Calculated properties

tetragonal V$_{5}$WRu$_{2}$ (I4/mmm, #139); r2SCAN meta-GGA; ω$_{p}$: 5.03 eV; RMS Fermi velocity: 4.70 ×10⁵ m/s; bulk resistivity × electron mean free path: 10.1 ×10⁻¹⁶ Ω m²; min. plasma freq.: 4.56 eV; ω$_{p}$,max: 5.25 eV; ρ × λ (best axis): 9.53 ×10⁻¹⁶ Ω m²
orthorhombic GdYB$_{8}$ (Cmmm, #65); r2SCAN meta-GGA; Gd 5d partial density of states at the Fermi level per eV per Gd atom: 0.21; Gd 4f partial density of states at the Fermi level per eV per Gd atom: 0.035; Y 4d partial density of states at the Fermi level per eV per Y atom: 0.24; B 2p partial density of states at the Fermi level per eV per B atom: 0.057
trigonal Li$_{3}$NdSb$_{2}$ (P$\bar{3}$m1, #164); r2SCAN meta-GGA; DOS(E$_{F}$) (with SOC): 0.03 per eV per atom
orthorhombic Na$_{2}$ZnPo$_{2}$ (Ibam, #72); r2SCAN+rVV10; cell volume per atom: 30.2 Å³/atom
monoclinic BaSi(AsO$_{4}$)$_{2}$ (C2/m, #12); r2SCAN meta-GGA; electron band mass: 0.49 m_e
tetragonal Ru$_{3}$AlGe$_{2}$ (P4/mmm, #123); r2SCAN meta-GGA; unscreened free-electron (Drude) plasma energy: 6.35 eV; lowest principal unscreened plasma frequency: 5.64 eV; total solar absorptance of an opaque surface: 44 %; visible light transmittance of a 10 nm film: 29 %; average imaginary part of the interband relative permittivity (800–2500 nm): 5.9
TiVSe2I2 (Imm2); r2SCAN+rVV10; μ_Ti: 0.68 μ_B; μ_V: 2.00 μ_B
Ba2IrPd3Sn4 (P-4m2); r2SCAN meta-GGA (remark: metallic, and in good metals electrons carry most of the heat); bulk/shear modulus ratio: 4.08; longitudinal speed of sound: 3.46 km/s; transverse speed of sound: 1.49 km/s; average sound velocity: 1.68 km/s; Debye temperature: 173 K; glass limit of κ$_{lat}$: 0.43 W m⁻¹ K⁻¹